DFT results

compound	space group	case	theory	formation energy [eV]
delafossite AgScO2	No. 166	neutral V_Ag, Ag-rich regime	r2SCAN meta-GGA	1.77